Simulation summary

compound; symmetry; case; functional; remark; result
trigonal Al2Ga4As5Sb; P3m1; Te-for-As substitution (site 2 of 5), substituted fraction x = 1/15; SevenNet-l3i5 (machine-learned potential); -; substitution energy 0.23 eV
monoclinic W3S3TeSe2; Cm; sheet, 1L nanosheet; rev-vdW-DF2; doubtful; electron affinity 4.49 eV
cubic FeRu; Pm-3m; -; PBEsol; -; "density of states within about 0.2 eV of the Fermi level 1.423 states/eV per atom; mean Fermi velocity 3.649 10⁵ m/s; spin polarisation near the Fermi level -13.19 %; largest spin moment on one atom 2.508 μB"
L10 CuNi; P4/mmm; -; PBE; doubtful; "resistivity times mean free path, ρλ (along c) 9.205 10⁻¹⁶ Ω m²; energy of mixing from Ni and Cu in the Fm-3m structure 49.14 meV/atom"